InGaS<sub>3</sub>(11-20) surface (space group R3c, rhombohedral), 9.5 Å film; PBEsol; nearest-neighbor distance averaged over all atoms: 2.341 Å; film thickness (nucleus to nucleus): 9.421 Å; minimum atomic pair distance r<sub>min</sub>: 2.238 Å
NbW<sub>4</sub>(0001) surface (space group R-3m, rhombohedral), 4.6 Å film; PBE; nearest-neighbor distance averaged over all atoms: 2.506 Å; film thickness (nucleus to nucleus): 3.173 Å; minimum atomic pair distance r<sub>min</sub>: 2.445 Å
zinc blende cadmium monoxide(110) surface, 5.5 Å film; PBE; nearest-neighbor distance averaged over all atoms: 2.126 Å; film thickness (nucleus to nucleus): 3.614 Å; minimum atomic pair distance r<sub>min</sub>: 2.088 Å
1T-HfSe2 (space group P-3m1), sheet, 3 layers; PBE+D3(BJ); nearest-neighbor distance averaged over all atoms: 2.668 Å; out-of-plane distance between the outermost atoms: 15.35 Å; average layer spacing d<sub>avg</sub>: 6.090 Å
InGaP<sub>2</sub>(100) surface (space group Pmn2<sub>1</sub>, orthorhombic), 4.0 Å film; PBE; nearest-neighbor distance averaged over all atoms: 2.364 Å; film thickness (nucleus to nucleus): 2.589 Å; minimum atomic pair distance r<sub>min</sub>: 2.312 Å
CuZn(10-10) surface (space group R-3m, rhombohedral), 6.0 Å film; PBEsol; nearest-neighbor distance averaged over all atoms: 2.492 Å; film thickness (nucleus to nucleus): 5.038 Å; minimum atomic pair distance r<sub>min</sub>: 2.462 Å
Ta2O5 (space group Cmmm), (010) surface, 12.9 Å film; LDA; nearest-neighbor distance averaged over all atoms: 1.921 Å; film thickness (nucleus to nucleus): 10.94 Å; minimum atomic pair distance r<sub>min</sub>: 1.872 Å
HfPtSi<sub>2</sub>(100) surface (space group Pmn2<sub>1</sub>, orthorhombic), 8.2 Å film; PBE; nearest-neighbor distance averaged over all atoms: 2.549 Å; film thickness (nucleus to nucleus): 6.435 Å; minimum atomic pair distance r<sub>min</sub>: 2.482 Å
RhNiAl<sub>2</sub>(110) surface (space group P4/mmm, tetragonal), 6.2 Å film; r2SCAN; nearest-neighbor distance averaged over all atoms: 2.478 Å; film thickness (nucleus to nucleus): 4.295 Å; minimum atomic pair distance r<sub>min</sub>: 2.396 Å
hcp scandium(0001) surface, 12.7 Å film; PBEsol; nearest-neighbor distance averaged over all atoms: 3.124 Å; film thickness (nucleus to nucleus): 10.06 Å; minimum atomic pair distance r<sub>min</sub>: 3.108 Å
titanium diantimonide (TiSb<sub>2</sub>) (space group I4/mcm, tetragonal), (101) slab, 8.7 Å film; r2SCAN; nearest-neighbor distance averaged over all atoms: 2.792 Å; film thickness (nucleus to nucleus): 7.260 Å; minimum atomic pair distance r<sub>min</sub>: 2.760 Å
MnTiAsSb(11-20) surface (space group P3m1, trigonal), 5.6 Å film; PBE; nearest-neighbor distance averaged over all atoms: 2.539 Å; film thickness (nucleus to nucleus): 4.106 Å; minimum atomic pair distance r<sub>min</sub>: 2.478 Å
Ga<sub>6</sub>P<sub>5</sub>As(100) surface (space group C2, monoclinic), 5.9 Å film; PBE; nearest-neighbor distance averaged over all atoms: 2.372 Å; film thickness (nucleus to nucleus): 4.335 Å; minimum atomic pair distance r<sub>min</sub>: 2.351 Å
B1 hafnium(III) nitride(001) surface, 4.5 Å film; PBE; nearest-neighbor distance averaged over all atoms: 2.241 Å; film thickness (nucleus to nucleus): 2.374 Å; minimum atomic pair distance r<sub>min</sub>: 2.241 Å
Sr2HfZrO6 (space group P21/c), (001) surface, 8.8 Å film; PBE; nearest-neighbor distance averaged over all atoms: 2.122 Å; film thickness (nucleus to nucleus): 7.705 Å; minimum atomic pair distance r<sub>min</sub>: 1.920 Å
BiSbSeTe<sub>2</sub> (space group C2/m, monoclinic), two-dimensional structure, 2 layers; PBE+D3(BJ); nearest-neighbor distance averaged over all atoms: 2.990 Å; out-of-plane distance between the outermost atoms: 17.08 Å; average layer spacing d<sub>avg</sub>: 9.912 Å
vacancy-ordered double perovskite rubidium hexachlorotitanate(IV) (space group Fm-3m, cubic), (111) slab, 11.8 Å film; PBE; nearest-neighbor distance averaged over all atoms: 2.615 Å; film thickness (nucleus to nucleus): 8.695 Å; minimum atomic pair distance r<sub>min</sub>: 2.343 Å
Ga<sub>2</sub>Al<sub>2</sub>SiO<sub>8</sub>(001) surface (space group C2/m, monoclinic), 15.0 Å film; PBE; nearest-neighbor distance averaged over all atoms: 1.815 Å; film thickness (nucleus to nucleus): 14.41 Å; minimum atomic pair distance r<sub>min</sub>: 1.750 Å
WGe(001) surface (space group P2<sub>1</sub>3, cubic), 7.5 Å film; PBE; nearest-neighbor distance averaged over all atoms: 2.540 Å; film thickness (nucleus to nucleus): 6.570 Å; minimum atomic pair distance r<sub>min</sub>: 2.523 Å
GaAl<sub>2</sub>N<sub>3</sub>(100) surface (space group Cmc2<sub>1</sub>, orthorhombic), 14.1 Å film; PBEsol; nearest-neighbor distance averaged over all atoms: 1.869 Å; film thickness (nucleus to nucleus): 12.61 Å; minimum atomic pair distance r<sub>min</sub>: 1.790 Å
HfMoSi(100) surface (space group Pnma, orthorhombic), 3.5 Å film; PBEsol; nearest-neighbor distance averaged over all atoms: 2.543 Å; film thickness (nucleus to nucleus): 2.259 Å; minimum atomic pair distance r<sub>min</sub>: 2.513 Å
γ-lithium metaaluminate(001) surface, 9.4 Å film; PBE; nearest-neighbor distance averaged over all atoms: 1.776 Å; film thickness (nucleus to nucleus): 8.052 Å; minimum atomic pair distance r<sub>min</sub>: 1.676 Å
Ge<sub>2</sub>SSe (space group P2<sub>1</sub>/m, monoclinic), two-dimensional structure, 2 layers; rev-vdW-DF2; nearest-neighbor distance averaged over all atoms: 2.481 Å; out-of-plane distance between the outermost atoms: 7.814 Å; average layer spacing d<sub>avg</sub>: 5.258 Å
RuIrSi<sub>2</sub>(110) surface (space group P4/mmm, tetragonal), 10.5 Å film; r2SCAN; nearest-neighbor distance averaged over all atoms: 2.457 Å; film thickness (nucleus to nucleus): 8.572 Å; minimum atomic pair distance r<sub>min</sub>: 2.368 Å
Ru3Cu (space group P-6m2), (11-20) surface, 8.1 Å film; PBE; nearest-neighbor distance averaged over all atoms: 2.552 Å; film thickness (nucleus to nucleus): 6.617 Å; minimum atomic pair distance r<sub>min</sub>: 2.491 Å
WMoGeSi<sub>3</sub>(010) surface (space group Amm2, orthorhombic), 9.1 Å film; PBEsol; nearest-neighbor distance averaged over all atoms: 2.534 Å; film thickness (nucleus to nucleus): 7.256 Å; minimum atomic pair distance r<sub>min</sub>: 2.495 Å
MgFe<sub>2</sub>O<sub>3</sub>(001) surface (space group I4/mmm, tetragonal), 12.9 Å film; PBEsol; nearest-neighbor distance averaged over all atoms: 2.082 Å; film thickness (nucleus to nucleus): 10.89 Å; minimum atomic pair distance r<sub>min</sub>: 2.060 Å
In2SeS (space group P63mc), sheet, 2 layers; r2SCAN+D3(BJ); nearest-neighbor distance averaged over all atoms: 2.583 Å; out-of-plane distance between the outermost atoms: 13.56 Å; average layer spacing d<sub>avg</sub>: 8.331 Å
InGaAlP<sub>3</sub>(010) surface (space group Cm, monoclinic), 6.0 Å film; PBE; nearest-neighbor distance averaged over all atoms: 2.390 Å; film thickness (nucleus to nucleus): 4.549 Å; minimum atomic pair distance r<sub>min</sub>: 2.334 Å
Sc2Sb6SeSTe10, sheet; PBEsol; nearest-neighbor distance averaged over all atoms: 2.828 Å; out-of-plane distance between the outermost atoms: 7.412 Å; lattice parameter along the a axis: 7.383 Å; cell length b: 8.152 Å; mean interatomic distance between selenium and its 3 nearest neighbouring atoms: 2.786 Å; mean interatomic distance between sulfur and its 3 nearest neighbouring atoms: 2.641 Å
Mg<sub>2</sub>SnSiN<sub>4</sub>(100) surface (space group I-4, tetragonal), 11.8 Å film; PBE; nearest-neighbor distance averaged over all atoms: 1.877 Å; film thickness (nucleus to nucleus): 11.11 Å; minimum atomic pair distance r<sub>min</sub>: 1.721 Å
NbTaMo<sub>2</sub>(110) surface (space group Fm-3m, cubic), 9.0 Å film; PBEsol; nearest-neighbor distance averaged over all atoms: 2.706 Å; film thickness (nucleus to nucleus): 6.667 Å; minimum atomic pair distance r<sub>min</sub>: 2.695 Å